DFT results

MoNi (space group P21/m) / r2SCAN meta-GGA / volume 12.9 Å³ per atom
tetragonal Co2NiBe2 (space group I4/mmm, #139) / r2SCAN meta-GGA / volume 9.2 Å³ per atom
tetragonal BaSnWN4 (space group I-4, #82) / HSE06 hybrid DFT / volume 19.8 Å³ per atom
triclinic PbCuF6 (space group P-1, #2) / r2SCAN meta-GGA / volume 13.8 Å³ per atom